Q: What does r2SCAN give for an O atom (bonded to 1 In and 2 Ga at 1.84 to 2.39 Å) in amorphous indium gallium zinc oxide with an atomic ratio of In:Ga:Zn = 1:2:1 (quenched, defect-free, sample ID 6) (remark: such values missed their lab check; a learned potential made the glass)?
A: The ¹⁷O NMR quadrupolar coupling parameter C_Q is 5.38 MHz and the quadrupolar asymmetry is 0.22.

Q: What does G0W0@ωB97X-D3(BJ)//ωB97X-D3(BJ) give for gaseous W(NMe2) (name: (dimethylamido)tungsten) (remark: not checked against measurements)?
A: The EB of occupied level 13 (numbered from the HOMO, degenerate levels grouped) is 23.4 eV and the EB of occupied level 14 (numbered from the HOMO, degenerate levels grouped) is 27.9 eV.

Task: estimate the r2SCAN result for an additional H atom in a-W2C (strongest binding site per cell, averaged across cells) (remark: a learned potential made the glass).
Answer: dNN of H 1.93 angstrom and number of host atoms coordinating H 3.7

Q: What does r2SCAN give for the (Cu_Zn + S_O) complex in B4 zinc oxide (charge state +2, C1 symmetry)?
A: The length of the defect's S-O bond is 1.664 angstrom and the total spin moment m_spin is 1 μB.